## oxygen vacancy near the a-SiO$_{2}$/a-InGaZnO$_{4}$ interface, distance to interface 2 = 3.1 Å, in a-InGaZnO$_{4}$, nearest neighbors 1 × Ga, 1 × In, 1 × Zn
TASK results
remark: one site in one model; the glass itself may hold the carrier; not converged with the cell's size; a lower structure may be missing; the same calculation in HSE06 missed its lab check
E$_{t}$ − E$_{v}$ (+2/0), a-InGaZnO$_{4}$: 1.54 eV

## an O vacancy near the interface of amorphous Al2O3 on amorphous InGaZnO4, 2.5 Å into the amorphous InGaZnO4 from interface 2, at a site bonded to 1 Ga + 2 In + 1 Zn
r²SCAN results
remark: one site in one model; a metastable level in HSE06; the glass itself may hold the carrier; a nearby site is lower; a lower state of another sort isn't counted; not converged with the cell's size; the same calculation in HSE06 missed its lab check
E$_{t}$ − E$_{v}$ (+1/0), a-InGaZnO$_{4}$: 0.54 eV